Simulation summary

Formula	Space group	Case	Functional	Remark	Result
Li8 O16 Se3 Te1	P2	-	SOGGA	doubtful: it includes the strain energy of another functional's geometry	excess enthalpy over a mechanical mixture of P4122 Li2TeO4 and P4122 Li2SeO4 5.030 meV atom⁻¹
LaAu4AgGa2	R-3m	-	r2SCAN	-	formation energy -0.42 eV/atom
rhombohedral BaBiO3	-	Al substituting for Bi (site 1 of 2), 1 in 8	PBEsol	-	density of electronic states g(E) within roughly 0.4 eV on either side of the Fermi level 0.147 states/eV per atom
As1 F1 La1 Rh1	P4/nmm	(101) surface, 10.9 Å thick film	PBEsol	-	WF 2.69 eV
nickel trialuminide	Pnma	As atom occupying an Al lattice site (As_{Al}) (3-fold site), 1 of 24 replaced	PET-OMat-S (machine-learned potential)	-	substitution energy E_sub 0.71 eV
barium copper phosphide (BaCu4P2)	C2/m	As atom occupying a P lattice site (As_{P}), 1 of 10 replaced	PBEsol	-	density of electronic states g(E) within roughly 0.4 eV on either side of the Fermi level 0.362 states/eV per atom
barium nickel oxide (Ba3NiO4)	R-3c	P atom occupying an O lattice site (P_{O}) (next to 6 Ba), 1 of 16 replaced	HSE06	-	calculated largest E_g near the Fermi energy 1.232 eV; calculated energy gap between occupied and unoccupied states 0.818 eV; net μ_spin per cell 7 μ_B; highest spin moment of any atom 1.566 μ_B
Cd1 Hg2 S2 Se1	C2	-	HISS	-	calculated largest E_g near the Fermi energy 2.096 eV; calculated energy gap between occupied and unoccupied states 2.096 eV